Calculated properties

We ran HSE06 hybrid DFT on the (100) surface of MgZn5O6 [C2/m] (19.1 Å film) and found that its mean nearest-neighbour distance is 2.120 Å, its film thickness t from the outermost nuclear positions is 17.08 Å and its shortest interatomic contact is 2.105 Å. When Ti$_{10}$CuSb$_5$ [C2, No. 5] is calculated with mBEEF, the near-Fermi-level density of states (DOS, window half-width ≈ 0.4 eV) is 0.859 states/eV per atom. We ran HSE06 hybrid DFT on SrScHfPt$_2$ [I-4m2, No. 119] and found that its near-Fermi-level density of states (DOS, window half-width ≈ 0.2 eV) is 0.752 states/eV per atom. We ran GGA-PBEsol on a neutral Au vacancy (site 1 of 3) in Ba2Au4In3Sb [P-4m2] (30-atom cell, from the pure elements) (remark: doubtful: it relaxed to a cell whose proportions differ from the given one's by over 8%) and found that its formation energy E$_f$ is 0.85 eV.